DFT results

Crystal; Case; Theory; Remark; IAO partial charge on Hf in the ground state [e]
monoclinic HfO2(001) on amorphous SiO2; "Hf atom (bonded to 5 O at 1.96 to 2.40 Å; 1.8 Å from the defect's centre; 1.3 Å into the monoclinic HfO2 from the interface) at an O vacancy (charge -2; 2.5 Å into the monoclinic HfO2 from the interface) in a stack"; hybrid DFT (HSE06); one small model of the interface; 1.03